First-principles data

* arsenic diffusion via O–Si⁴⁺–O around site 5 in SiO2/Si(111) interface model D (∠Si–O–Si = 129° and 155°): PET-MAD (a learned potential) energy of formation relative to the atom in the silicon crystal 3.43 eV, E_final − E_initial for the jump 1.23 eV
* oxygen on a monolayer of Re on Ta(110) at -4.9% strain: PET-MAD (a learned potential) adsorption energy E_ads of O at 1/4 monolayer -4.55 eV, differential O chemisorption energy (1/4 → 1/2 ML) -4.16 eV, E_ads(O) from 1/2 to 1 ML -3.43 eV, wavenumber of the perpendicular mode of adsorbed O at 1/4 ML 485 1/cm
* O* on the Pt(111)-supported Al monolayer with -0.5% applied strain: PET-MAD (a learned potential) adsorption energy E_ads of O at 1/4 monolayer -5.45 eV, differential O chemisorption energy (1/4 → 1/2 ML) -6.08 eV, E_ads(O) from 1/2 to 1 ML -6.59 eV, wavenumber of the perpendicular mode of adsorbed O at 1/4 ML 468 1/cm
* P-on-Ge defect in atomic layer 2 (site 2, next to 4 Ge atoms) of the Ge/amorphous Ti0.50Ge0.50 junction, sample 1: r2SCAN (VASP, relaxed) segregation energy relative to the bulk -0.398 eV, ΔΦ_Bn -0.291 eV, ΔV (doped − undoped) -3.39 Å3
* Be hopping along O-Si⁴⁺-O in amorphous SiO2, model A (around 80: Si-O-Si 138° and 171°): r2SCAN (CP2K, on a learned potential's structure) energy of formation relative to the atom in the silicon crystal 0.183 eV, E_final − E_initial for the jump -0.125 eV
* carbon moving between two NH-substituted O sites by way of Ge in place of Si⁴⁺ at the -6.0%-strained interface between Si(001) and SiO2 (model A, Si–O–Si angles of 126° and 162° around site 4): PET-MAD (a learned potential) E_final − E_initial for the jump 0.805 eV, migration energy 2.52 eV
* SiF2 + Cl3Si–PH2 insertion reaction: OrbMol (a learned potential, on PBE0 structures) precursor complex binding energy 7.73 kJ mol⁻¹, insertion barrier relative to separated reactants 123.89 kJ mol⁻¹, energy of reaction -104.81 kJ mol⁻¹
* O* on the Ir(111)-supported Ru monolayer with -4% applied strain: PET-MAD (a learned potential) adsorption energy E_ads of O at 1/4 monolayer -3.42 eV, differential O chemisorption energy (1/4 → 1/2 ML) -3.26 eV, E_ads(O) from 1/2 to 1 ML -2.01 eV, wavenumber of the perpendicular mode of adsorbed O at 1/4 ML 555 1/cm
* O/Ni(111) system at an applied strain of -4.5%: r2SCAN (VASP, four layers) adsorption energy E_ads of O at 1/4 monolayer -2.33 eV, differential O chemisorption energy (1/4 → 1/2 ML) -1.01 eV, E_ads(O) from 1/2 to 1 ML 0.839 eV, work-function change Δφ at 1/4 monolayer 1.01 eV
* Pd diffusion step at the model B Si(001)–SiO2 boundary (pathway Si3+–Si3+–O, entry 1, r(Si–Si) = 2.26 Å, θ(Si–O–Si) = 123°): PET-MAD (a learned potential) E_final − E_initial for the jump 2.17 eV, migration energy 2.24 eV
* O* on the Zr(0001)-supported Al monolayer with +2% applied strain: PET-MAD (a learned potential) adsorption energy E_ads of O at 1/4 monolayer -5.63 eV, differential O chemisorption energy (1/4 → 1/2 ML) -5.68 eV, E_ads(O) from 1/2 to 1 ML -5.80 eV, wavenumber of the perpendicular mode of adsorbed O at 1/4 ML 244 1/cm
* oxygen on Pt(111) at +2.4% strain: the mean of r2SCAN and BEEF-vdW adsorption energy E_ads of O at 1/4 monolayer -1.30 eV, differential O chemisorption energy (1/4 → 1/2 ML) -0.847 eV, E_ads(O) from 1/2 to 1 ML 0.186 eV, work-function change Δφ at 1/4 monolayer 0.17 eV, energy to exchange the top two layers with adsorbed oxygen 0.00 eV per atom
* S substituting for Ge in the amorphous layer at the Ti0.50(Si,Ge)0.50/Si0.5Ge0.5 interface (site 3, coordinated by 4 Ti and 3 Si, wide sample 3): PET-MAD (a learned potential, unrelaxed) segregation energy relative to the bulk -1.33 eV
* B for Si in plane 2 (site 1, with 4 Si as neighbours) at a contact of amorphous Ti0.50Si0.50 on Si, sample 23: DFT (r2SCAN) ΔV (doped − undoped) -9.98 Å3, post-dopant-removal residual energy 8e-05 eV, magnitude of the irreversible volume change left after dopant removal 0.11 Å3
* O on a monolayer Re skin over a Co interlayer on Re(0001): PET-MAD (a learned potential) adsorption energy E_ads of O at 1/4 monolayer -4.80 eV, differential O chemisorption energy (1/4 → 1/2 ML) -4.66 eV, E_ads(O) from 1/2 to 1 ML -3.89 eV, wavenumber of the perpendicular mode of adsorbed O at 1/4 ML 546 1/cm
* Si(111)/SiO2 interfacial Cu jump (path Si⁰-Si³⁺-O, model E, entry no. 33, r(Si-Si) = 2.43 Å, θ(Si-O-Si) = 131°): PET-MAD (a learned potential) E_final − E_initial for the jump 1.84 eV, migration energy 1.84 eV
* insertion reaction of Al(CH3) with the ClH2Si-Cl bond: HSE06 (PySCF) precursor complex binding energy 8.45 kJ mol⁻¹, insertion barrier relative to separated reactants 10.66 kJ mol⁻¹, energy of reaction -186.93 kJ mol⁻¹
* the insertion of C(OH)(CH3) into H3C-GeH3: OrbMol (a learned potential, on PBE0 structures) insertion barrier relative to separated reactants 68.46 kJ mol⁻¹, energy of reaction -225.85 kJ mol⁻¹, singlet-triplet energy gap ΔE_ST of the attacker 135.38 kJ mol⁻¹
* Σ9(114) grain boundary in W, second form, with B in hole 1 and C in hole 3: PET-MAD (a learned potential) average segregation energy per defect -3.03 eV, grain boundary energy per unit area 0.547 J/m², grain boundary excess volume 0.482 Å
* (10-11) grain boundary in Ru with C at interstitial site 1, in a 2-fold supercell: LDA (CP2K, on a learned potential's structure) resistance-area product 0.5416 fΩ m²
* oxygen on the (0001) face of zirconium: BEEF-vdW (VASP) adsorption energy E_ads of O at 1/4 monolayer -5.65 eV, work-function change Δφ at 1/4 monolayer -0.08 eV, wavenumber of the perpendicular mode of adsorbed O at 1/4 ML 402 1/cm
* SiH(OH) + H3Si–PH2 insertion reaction: OrbMol (a learned potential, on PBE0 structures) precursor complex binding energy 22.92 kJ mol⁻¹, insertion barrier relative to separated reactants 49.75 kJ mol⁻¹, energy of reaction -164.10 kJ mol⁻¹
* oxygen on Cr(110) at -3% strain: PET-MAD (a learned potential) adsorption energy E_ads of O at 1/4 monolayer -5.44 eV, differential O chemisorption energy (1/4 → 1/2 ML) -4.37 eV, E_ads(O) from 1/2 to 1 ML -3.62 eV, wavenumber of the perpendicular mode of adsorbed O at 1/4 ML 550 1/cm
* substitutional B on Si site 1 (4 Si neighbors) in layer 2 of the a-Ti0.50(Si,Ge)0.50/Si0.5Ge0.5 contact (sample 3): r2SCAN (VASP, relaxed) segregation energy relative to the bulk 0.038 eV, ΔΦ_Bn 0.167 eV, ΔV (doped − undoped) -14.8 Å3